Computed values

Q: What does HSE06 give for a neutral O vacancy (3-fold site) in PtAgBi2O6 (R3) (30-atom cell) (remark: doubtful: the average over energy may be far from the value at the Fermi level itself, and can even change the other way)?
A: The mean density of states in a window of roughly ±0.4 eV centred on EF is 0.256 states/eV per atom.

Task: estimate the r2SCAN result for a substitutional O impurity at the N site (ON) in Y₂ScAlN₄ (I4̄) (doped with 25% oxygen).
Answer: total magnetic moment per cell 0.991 μ_B and maximum atom-resolved spin moment 0.107 μ_B

Task: estimate the LDA result for Pb4Ge2TeSe5 (C2/m).
Answer: calculated band gap 0.1 eV

Task: estimate the CAM-B3LYP result for CdZnO₂ (R3m).
Answer: calculated largest Eg near the Fermi energy 4.206 eV and calculated ε(lowest unoccupied) − ε(highest occupied) 4.206 eV

Task: estimate the optB88-vdW result for a neutral Pt vacancy in Pt2Pd (I4/mmm) (27-atom cell).
Answer: mean density of states in a window of roughly ±0.4 eV centred on EF 1.525 states/eV per atom

Task: estimate the r2SCAN+rVV10 result for TiFe₄Zn (F4̄3m) (remark: doubtful).
Answer: mean density of states in a window of roughly ±0.4 eV centred on EF 0.765 states/eV per atom, degree of spin polarisation around EF -43.52 % and maximum atom-resolved spin moment 2.426 μ_B

Q: What does r2SCAN+rVV10 give for a (100)-oriented surface of Mn₂Co₃Al (Cmmm) (7.9 Å thick)?
A: The mean density of states in a window of roughly ±0.2 eV centred on EF is 0.545 states/eV per atom, the degree of spin polarisation around EF is 22.07 % and the maximum atom-resolved spin moment is 3.604 μ_B.

Q: What does PBEsol give for a neutral Al vacancy (VAl) (next to 1 P and 3 Sb) in Al₄PAsSb₂ (R3m) (32-atom host supercell, chemical potentials taken from the elemental phases) (remark: doubtful)?
A: The formation enthalpy is 2.1 eV.